Calculated properties

Ga-Zn-O in the amorphous phase (Ga:Zn at. ratio 1:2), Ga atom (neighbours O at 1.81, 1.86 and 1.87 Å; nearest metal Ga at 2.88 Å; 1.9 Å from the defect) at an O vacancy (charge +1; the missing O was bonded to 3 Ga; nearest metals Ga at 1.6 Å, Ga at 1.9 Å, Ga at 2.4 Å, Zn at 3.5 Å and Zn at 3.7 Å) by r²SCAN (remark: a learned potential made the glass; this form is never the stable one in HSE06) → net s spin on the atom (in its PAW sphere) 0.044 electrons, net p spin on the atom (in its PAW sphere) 0.075 electrons, net d spin on the atom (in its PAW sphere) 0.014 electrons